DFT results

## atomic H adsorbed on Si0.5Ge0.5(100)-(2×1), with one Cl on each dimer atom, θ = 0.82 nm⁻²
r2SCAN+rVV10 results
remark: not checked against measurements; one random arrangement of the alloy; a bond of the surface opens
adsorption energy (negative if bound): -1.52 eV
adsorption energy E_ads, with ½ E(H₂) as the adsorbate reference: 0.81 eV

## gaseous Ni(MeCp)F⁺, doublet, cation of: fluoro(methylcyclopentadienyl)nickel
ωB97X-D3(BJ) results
zero-point energy: 3.089 eV

## low-density amorphous InGaZnO₄ (5.53 g/cm³), O atom (bonded to 1 In, 1 Ga and 1 Zn; 3.84 Å from the defect) at interstitial H (charge -1; as H on metal; nearest metals Zn at 1.7 Å, In at 1.9 Å, Zn at 3.0 Å, Ga at 3.3 Å and Ga at 3.5 Å)
HSE06 on r2SCAN geometries results
remark: such values missed their lab check; a learned potential made the glass; usually not the lowest form at this charge
oxygen-17 quadrupolar coupling C_Q: 4.94 MHz

## isolated Ag⁰–Hg⁰ atom pair, spin-polarized (unrestricted), lowest state found
scalar-relativistic LDA results
remark: unlike r2SCAN's
net number of unpaired electrons at 0.5 Å: 3